At the DFT (PBE) level, goethite (HFeO2) (space group Pnma) (+0.75% biaxial strain in the (001) plane) (remark: not the ground state; doubtful) shows a density of states within about 0.4 eV of the Fermi level of 0.732 states/eV per atom, a spin polarisation near the Fermi level of -24.09 % and an energy relative to the unstrained cell of 0.471 meV/atom. At the DFT (LDA) level, Co3Pd2 (space group I4/mmm) (spin polarisation off) shows a density of states within about 0.4 eV of the Fermi level of 2.315 states/eV per atom. At the DFT (PBEsol) level, Nb6CP5 (space group P2/m) (at 3 GPa) shows a density of states within about 0.4 eV of the Fermi level of 0.568 states/eV per atom. At the GFN1-xTB (tight binding) level, NbW3S7Se (space group Pm) shows a density of states within about 0.4 eV of the Fermi level of 0.326 states/eV per atom.